r²SCAN gives rhombohedral AlSi2 in R-3m (remark: doubtful) a D(E) averaged from about 0.4 eV below to about 0.4 eV above E_F of 0.303 states/eV per atom.